At the AM05 level, tetragonal Zn$_{3}$Y$_{2}$Mn (space group P4/mmm) shows a density of electronic states g(E) within roughly 0.4 eV on either side of the Fermi level of 0.830 states/eV per atom, a spin polarisation near the Fermi level of -17.47 % and a highest spin magnetic moment among all atomic sites of 3.398 μB. According to r2SCAN, cubic FeCoAl$_{2}$ (space group Fm$\bar{3}$m) (at 15 GPa) (remark: without LO-TO splitting) has a highest-frequency Γ mode without LO–TO splitting of 418 cm-1.